Computed values

Within RPBE//rev-vdW-DF2, SiF$_4$* dissociation to SiF$_3$* + F* at the (110) surface of tungsten (remark: DFT didn't follow the whole path) is found to have an energy of the transition state relative to the gas-phase reactant of 0.68 eV. the dissociation of adsorbed Al(C$_2$H$_5$)$_3$ into adsorbed Al(C$_2$H$_5$)$_2$ and C$_2$H$_5$ on Al-terminated θ-CuAl$_2$(001) with 4.1 preadsorbed C$_2$H$_5$ per nm² (1.46 nm² of surface per periodic cell) was studied in r²SCAN+rVV10//rev-vdW-DF2 (remark: the same calculation in rev-vdW-DF2 missed its lab check on clean surfaces' barriers; the layer rearranges into a higher form than its reference, and a lower one may exist; getting through the layer probably has a higher barrier), where its energy of the transition state relative to the gas-phase reactant equals -0.35 eV. N$_2$* → 2 N* on CN-precovered Mo(110) (5.3 CN/nm²) (1.12 nm² of surface per periodic cell) was studied in rev-vdW-DF2 (remark: this method missed its lab check on clean surfaces' barriers; the layer rearranges into a higher form than its reference, and a lower one may exist; any barrier to entering the layer is left out), where its energy of the transition state relative to the gas-phase reactant equals 0.04 eV. the reaction Rh(acac)3* → Rh(CH3C(O)CHC(CH2)O)(acac)2* + H* on Rh(111) precovered with 5.1 O per nm² (1.57 nm² cell, acac: acetylacetonate) was studied in optB88-vdW//rev-vdW-DF2 (remark: the same calculation in rev-vdW-DF2 missed its lab check on clean surfaces' barriers; any barrier to entering the layer is left out), where its energy of the transition state relative to the gas-phase reactant equals -1.27 eV. Within RPBE//rev-vdW-DF2, dissociation of adsorbed BH$_2$OC(CF$_3$)(CHC(CF$_3$)(O)) into adsorbed BHOC(CF$_3$)(CHC(CF$_3$)(O)) and an adsorbed H atom on the (111) surface of Ir (remark: the saddle has no imaginary mode on a rigid slab; the barrier may be too low, as DFT didn't follow the whole path; the barrier may be far too high, as the path may not begin at the reactant's lowest pose) is found to have an energy of the transition state relative to the gas-phase reactant of 0.66 eV. Within optB88-vdW//rev-vdW-DF2, the splitting of surface-bound HCOOH into surface-bound COOH and H on the ruthenium (0001) surface already carrying 1.9 ethylcyclopentadienyl ligands per square nanometer (1.59 nm² of surface per periodic cell) (remark: the same calculation in rev-vdW-DF2 missed its lab check on clean surfaces' barriers; any barrier to entering the layer is left out) is found to have an energy of the transition state relative to the gas-phase reactant of -0.41 eV. Within r²SCAN+rVV10//rev-vdW-DF2, SiFI3* → SiI3* + F* on the Si-terminated tetragonal MoSi2(112) surface (remark: the same calculation in rev-vdW-DF2 missed its lab check; the path may rise further; a lower path, on which other bonds change too, may exist; the barrier may be far too high, as the path may not begin at the reactant's lowest pose; only an estimate, as no saddle converged) is found to have an energy of the transition state relative to the gas-phase reactant of 0.15 eV. SiI$_3$OC(CH$_3$)(CHC(CH$_3$)(O))* → SiI$_2$OC(CH$_3$)(CHC(CH$_3$)(O))* + I* on Ni/Si-terminated NiSi(111) was studied in optB88-vdW//rev-vdW-DF2 (remark: the same calculation in rev-vdW-DF2 missed its lab check; the barrier may be too low, as DFT didn't follow the whole path), where its energy of the transition state relative to the gas-phase reactant equals -2.40 eV. Within r²SCAN+rVV10//rev-vdW-DF2, AlH(CH$_3$)F* dissociation to AlH(CH$_3$)* + F* on the IrAl(110) surface exposing both Al and Ir (remark: the same calculation in rev-vdW-DF2 missed its lab check; the saddle has no imaginary mode on a rigid slab) is found to have an energy of the transition state relative to the gas-phase reactant of -2.54 eV. Within RPBE//rev-vdW-DF2, the reaction CH3CHCH2* → CH3CHCH* + H* on Si-terminated CoSi2(111) (remark: the saddle has no imaginary mode on a rigid slab) is found to have an energy of the transition state relative to the gas-phase reactant of 0.91 eV. Within RPBE//rev-vdW-DF2, C$_2$H$_2$* dissociation to CHC* + H* on the Ti$_5$Si$_3$(0001) surface exposing both Si and Ti (remark: the program warned about an electronic state; the barrier may be too low, as DFT didn't follow the whole path) is found to have an energy of the transition state relative to the gas-phase reactant of -2.37 eV. the reaction Ni(acac)2* → Ni(CH3C(O)CC(CH3)O)(acac)* + H* on Al/Ni-terminated NiAl(110) precovered with 12.2 Al per nm² (1.64 nm² cell, acac: acetylacetonate) was studied in optB88-vdW//rev-vdW-DF2 (remark: the same calculation in rev-vdW-DF2 missed its lab check on clean surfaces' barriers), where its energy of the transition state relative to the gas-phase reactant equals -2.18 eV. Within RPBE//rev-vdW-DF2, HCOOH* dissociation to CHOH* + O* at the (111) surface of copper is found to have an energy of the transition state relative to the gas-phase reactant of 2.33 eV. the reaction I2* → 2 I* on Ni-terminated δ-Ni2Si(100) (axes b < a < c) was studied in rev-vdW-DF2 (remark: this method missed its lab check; the saddle is mainly another motion than the bond's breaking; a reactant or product has no intact minimum), where its energy of the transition state relative to the gas-phase reactant equals -1.40 eV. SiF$_3$N(CH$_3$)$_2$* dissociation to N(CH$_3$)$_2$* + SiF$_3$* on NiSi$_2$(111)-Si was studied in RPBE//rev-vdW-DF2, where its energy of the transition state relative to the gas-phase reactant equals 1.40 eV. Within r²SCAN+rVV10//rev-vdW-DF2, the reaction Si$_3$H$_8$* → SiH$_3$SiH$_2$SiH$_2$* + H* on Ru/Si-terminated CsCl-type RuSi(110) (remark: the same calculation in rev-vdW-DF2 missed its lab check; the surface itself rearranges; it probably has a faster way to split) is found to have an energy of the transition state relative to the gas-phase reactant of -3.46 eV. Within optB88-vdW//rev-vdW-DF2, the reaction TiCpCl3* → Ti(cyclo[CCHCHCHCH])Cl3* + H* on Si-terminated C54-TiSi2(111) precovered with 7.3 CH3 per nm² (1.36 nm² cell) (remark: the same calculation in rev-vdW-DF2 missed its lab check on clean surfaces' barriers; the surface itself rearranges; counts from the reactant's rearranged layer; the top may be too high, as its layer is in a higher form than the reactant's; may include a further rebuilding of the surface) is found to have an energy of the transition state relative to the gas-phase reactant of 1.57 eV and an energy of the transition state less that on the clean surface, both relative to the gas of 1.24 eV. AlH(CH$_3$)$_2$* dissociation to AlH(CH$_3$)* and CH$_3$* on the Al-terminated RuAl(100) surface at a precoverage of 22.3 Ru nm⁻² (1.07 nm² of surface per periodic cell) was studied in optB88-vdW//rev-vdW-DF2 (remark: the same calculation in rev-vdW-DF2 missed its lab check on clean surfaces' barriers; the barrier may be far too high, as the path may not begin at the reactant's lowest pose; the program warned about an electronic state; the layer is metastable; further bonds break past the saddle), where its energy of the transition state relative to the gas-phase reactant equals -3.69 eV and its energy of the transition state less that on the clean surface, both relative to the gas equals -2.37 eV. Within rev-vdW-DF2, SiCl$_2$I$_2$* dissociation to SiCl$_2$I* + I* on the CoSi(100) surface exposing both Co and Si (remark: this method missed its lab check) is found to have an energy of the transition state relative to the gas-phase reactant of -1.34 eV. Within RPBE//rev-vdW-DF2, the reaction Co(EtCp)2* → Co(EtCp)* + (EtCp)* on Al/Co-terminated CoAl(110) (remark: DFT didn't follow the whole path) is found to have an energy of the transition state relative to the gas-phase reactant of 1.17 eV.